First-principles data

We ran LAK on r2SCAN geometries on a Ga atom (with a share of the trapped electrons; neighbours O at 1.85, 1.90 and 1.93 Å; nearest metal In at 2.91 Å; 3.12 Å from the defect) at an O vacancy holding one H (charge -1; as H on metal; the missing O was bonded to 2 In and 1 Ga; nearest metals In at 1.9 Å, In at 2.5 Å, Ga at 3.1 Å, Ga at 3.7 Å and Ga at 3.8 Å) in amorphous InGaZnO4 (remark: such values missed their lab check; a learned potential made the glass; it may ionize in a larger cell; metals trap two of the electrons, and in HSE06 such forms are almost never as stable as charge +1) and found that its nuclear quadrupole coupling constant C_Q of ⁷¹Ga is 10.9 MHz and its EFG asymmetry parameter η is 0.73.